Simulation summary

compound	space group	functional	lowest optical phonon frequency at Γ (imaginary shown as negative) [cm-1]
tetragonal Ca2PtNiGe2	P-4m2	PBEsol	68.12